{"formula": "zinc-blende CdS", "sg": "F-43m, no. 216", "case": "+1% biaxial strain in the (110) plane", "xc": "PBEsol", "calculated Eg (direct) [eV]": 0.935, "experiment": "unstrained CdS (cubic, F-43m): band gap 2.41 eV"}